Simulation summary

crystal & symmetry & system & functional & conduction band minimum below the vacuum level [eV] \\
\hline
SnHg3S4(100) surface & I-42m, No. 121 & 6.0 Å thick & GGA-PBEsol & 4.13 \\
MgZn2P2 & - & (11-20) film, about 8 Å thick (on the ordered crystal's own axes) & OFR2 & 3.54 \\
Hf3TiS8 & R-3m & sheet, 1 layer & HSE06+D3 & 5.25 \\
Sr2AlGeAs(100) surface & P2_1/m, No. 11 & 14.6 Å thick & HSE & 2.82 \\
Sn2Ge3Te5 & Cm & (010) surface, 6.4 Å film & HISS & 4.23 \\
BaZrO3 & R-3c & (11-20) surface, 5.9 Å film & GGA-PBEsol & 1.18 \\
Sn2Ge3SeTe4(100) surface & Imm2, No. 44 & 8.4 Å thick & r²SCAN & 4.05 \\
ordered Cd0.5Hg0.5S(010) surface & Pmc2_1, No. 26 & 21.5 Å thick & vdW-DF3-opt2 & 5.46 \\